Computed values

transition-state theory on r2SCAN+rVV10 predicts that the reaction O-H* + Ru(chd)(CO)3 → O-Ru(CO)3(chd·H)* (Ru(chd)(CO)3 = tricarbonyl(1,3-cyclohexadiene)ruthenium) at a full inhibitor layer of trimethoxy(propyl)silane (bound by Si(nPr)(OMe)3 + H* → SiC5H13O2* + CH4O; 2.8 per nm²), less one molecule per cell, on a-SiO2 slab with 4.1 surface OH per nm² (surface cell area 1.45 nm², p = 10 Pa) (remark: not checked against measurements; one patch of a glass that a learned potential made; the product can fall back, so it assumes a further step that takes 1 s; the slab has a lower form; with estimated vibrations) has a log10 of the site-normalized net reaction rate in s⁻¹ at 150 °C, with competing channels neglected of -22.9, a log10 of the site-normalized net reaction rate in s⁻¹ at 250 °C, with competing channels neglected of -21.5 and a log10 of the site-normalized net reaction rate in s⁻¹ at 350 °C, with competing channels neglected of -20.5.